At the optB88-vdW on rev-vdW-DF2 geometries level, an ordered monolayer of the phosphonic acid C12H11O3P (R-PO(OH)2 → RPO3H* + ½ H2, R = biphenyl-4-yl) on bare Cu(100) (remark: not checked against measurements; a small difference, which magnifies errors) shows a grafting energy per additional molecule between grafting densities of 3.94 and 4.51 nm⁻² (negative = favourable) of -2.3 eV.
At the rev-vdW-DF2//r2SCAN+rVV10 level, an inhibitor layer of (3-aminopropyl)triethoxysilane (bound by APTES + OH* → SiC9H22NO3* + H2O) on amorphous Al2O3 film surface with an areal OH density of 7.2/nm² (1.11 nm² supercell) (remark: r2SCAN+rVV10 missed its lab check on layers' densities and losses; another form of the layer is likelier; one patch of a glass that a learned potential made; some protons have moved; the slab has a lower form) shows a differential adsorption reaction energy per molecule, 0 → 0.9 molecules/nm² (negative = exothermic) of -0.71 eV and a differential adsorption reaction energy per molecule, 0.9 → 1.8 molecules/nm² (negative = exothermic) of -0.40 eV.